Calculated properties

intermetallic FeRu (space group P63/mmc, No. 194) / DFT (PBE) / enthalpy of formation 0.1 eV/atom
CaCoSi (space group Pnma) / DFT (r2SCAN) / enthalpy of formation -0.3 eV/atom
Mo3Se3I (space group R-3, No. 148) / DFT (r2SCAN) / enthalpy of formation -0.6 eV/atom
cesium palladium telluride Cs2PdTe2 (space group Immm, No. 71) / DFT (r2SCAN) / enthalpy of formation -1.0 eV/atom
NaH2IO5 (space group P-1, No. 2) / r2SCAN+rVV10 / enthalpy of formation -0.8 eV/atom
intermetallic Sr9Ni (space group R3m, No. 160), treated as non-magnetic / DFT (r2SCAN) / enthalpy of formation 0.0 eV/atom
chromium(IV) oxide (CrO2) (space group C2/m, No. 12) / DFT (r2SCAN) / enthalpy of formation -2.2 eV/atom; vs experiment: CrO2 (P42/mnm): formation enthalpy = -598 kJ/mol, or -2.07 eV/atom (298 K)
intermetallic Li7Ca4Bi5 (space group I-4, No. 82) / DFT (r2SCAN) / enthalpy of formation -0.8 eV/atom